First-principles data

With MACE-MPA-0 (machine-learned potential), we obtain for Pb₃Be₂S₅ [I4/mmm] (remark: doubtful: it relaxed to a cell whose proportions differ from the given one's by over 8%) a volume of 24.6 Å3/atom.